With DFT (PBEsol), we obtain for the (100) surface of tetragonal RhPdAs in No. 129 (5.8 Å film) an E_vac − EF of 4.8 eV.
Calculations on the (101̄0) surface of hexagonal GdCuCd in No. 189 (19.2 Å film) with r2SCAN meta-GGA yield an E_vac − EF of 3.2 eV.
With r2SCAN meta-GGA, we obtain for Ga on the Ge site (next to 2 S and 4 Se) in a sheet of Sn₂Ge₂S₃Se₅ (1 in 4) (remark: doubtful) an E_vac − EF of 6.4 eV.
With BLYP, we obtain for the (010) surface of TiWB2 in Pmc21 (13.4 Å film) an E_vac − EF of 4.2 eV.
Calculations on the (110) surface of tetragonal Ti₃Pd₂ in No. 123 (4.0 Å film) with r²SCAN+rVV10 yield an E_vac − EF of 4.1 eV.
Calculations on a (110)-oriented slab of HfAu₂Zn (about 9 Å thick, with Zr for the outermost Hf) with r2SCAN meta-GGA yield an E_vac − EF of 4.5 eV.
Calculations on the (112̄0) surface of trigonal Ir₂BiO₆ in No. 162 (7.9 Å film) with HISS (remark: not the ground state; doubtful) yield an E_vac − EF of 6.1 eV.
With HSE06 hybrid DFT, we obtain for the (110) surface of Ag3Cu2 in P4/mmm (8.0 Å film) an E_vac − EF of 4.2 eV.
Calculations on the (101) surface of La2Sb in P4/nmm (8.2 Å film) with rev-vdW-DF2 yield an E_vac − EF of 2.7 eV.
Calculations on the (100) surface of orthorhombic Ti₂BN in No. 63 (4.7 Å film) with DFT-LDA yield an E_vac − EF of 3.9 eV.
Calculations on the (001) surface of tetragonal TaNb₂O₆ in No. 136 (8.7 Å film) with optB88-vdW yield an E_vac − EF of 3.5 eV.
With optB88-vdW, we obtain for the (001) surface of tetragonal Zr₄Al in No. 87 (4.2 Å film) an E_vac − EF of 2.8 eV.
Calculations on the (11-20) surface of Ti4AlSiN2 in P-6m2 (5.9 Å film) with r²SCAN+D3(BJ) yield an E_vac − EF of 3.5 eV.
Calculations on the (112̄0) surface of trigonal CoAu₂CuSn₄ in No. 156 (4.1 Å film) with r2SCAN meta-GGA yield an E_vac − EF of 4.4 eV.
With HSE06 hybrid DFT, we obtain for the (110) surface of PdAgZn2 in Fm-3m (6.5 Å film) an E_vac − EF of 4.5 eV.
Calculations on the (11-20) surface of PtAu3 in P-6m2 (4.2 Å film) with DFT (PBEsol) yield an E_vac − EF of 5.2 eV.
Calculations on a (0001)-oriented slab of Au₂In₃ (about 13 Å thick, with Pd for the outermost In) with GAM (remark: doubtful) yield an E_vac − EF of 4.4 eV.
With HSE06 hybrid DFT, we obtain for the (001) surface of orthorhombic NiTi in No. 62 (10.1 Å film) an E_vac − EF of 3.6 eV.
With HSE06 hybrid DFT, we obtain for a sheet of MnCo2Se6 in C2/m (2 layers) an E_vac − EF of 5.9 eV.
Calculations on the (100) surface of orthorhombic CaPdCd in No. 62 (10.8 Å film) with optB88-vdW yield an E_vac − EF of 4.2 eV.
Calculations on the (100) surface of monoclinic TiAl₅ in No. 12 (11.7 Å film) with vdW-DF-cx yield an E_vac − EF of 4.1 eV.
With HSE06 hybrid DFT, we obtain for the (100) surface of tetragonal MnNi₂Cu in No. 139 (3.6 Å film) (remark: doubtful) an E_vac − EF of 4.3 eV.
With DFT (PBEsol), we obtain for a (001)-oriented slab of MnNi₂ (about 11 Å thick ({100} on the underlying cubic axes), with Co for the outermost Mn) an E_vac − EF of 4.9 eV.
With PBEsol+D3(BJ), we obtain for an ultrathin sheet of monoclinic GeSeTe in No. 12 (2 layers) an E_vac − EF of 4.7 eV.
Calculations on the (110) surface of cubic Sc₂ZnGa in No. 225 (11.7 Å film) with HSE06 hybrid DFT yield an E_vac − EF of 4.0 eV.
Calculations on the (100) surface of Ti2ZnAl3 in Cmmm (3.8 Å film) with DFT (PBEsol) yield an E_vac − EF of 4.1 eV.
Calculations on the (100) surface of LaGe in Cmcm (11.3 Å film) with HSE06 hybrid DFT yield an E_vac − EF of 3.4 eV.
With HSE06 hybrid DFT, we obtain for the (112̄0) surface of hexagonal CuTiGe in No. 186 (8.1 Å film) an E_vac − EF of 4.5 eV.
Calculations on the (101̄0) surface of hexagonal Mg₃Pd₂Ag₃ in No. 189 (6.3 Å film) with r2SCAN meta-GGA yield an E_vac − EF of 4.0 eV.
Calculations on the (010) surface of orthorhombic InAlBP₃ in No. 44 (5.5 Å film) with r2SCAN meta-GGA (remark: doubtful) yield an E_vac − EF of 5.1 eV.
With r2SCAN meta-GGA, we obtain for the (010) surface of monoclinic AuAsTe₄ in No. 12 (8.4 Å film) an E_vac − EF of 4.4 eV.
With HSEsol, we obtain for the (010) surface of orthorhombic Au₆CuAl₂ in No. 69 (11.2 Å film) an E_vac − EF of 4.7 eV.